Calculations on the band of the O-H stretch of weakly hydrogen-bonded OH bonded to Si (the higher in wavenumber of 2 such; 3 modes per cell) at the reacting site before the step O-H* + RuCpEt(CO)2 → O-Ru(C5H5)(CO)2* + C2H6 on hydroxylated (101) face of α-cristobalite SiO₂ with 4.9 OH nm⁻² present as single silanols (cell covering 1.6 square nanometres) with rev-vdW-DF2 (remark: not checked against measurements) yield an infrared intensity (per cell, field normal to the surface) of 6.8 km/mol.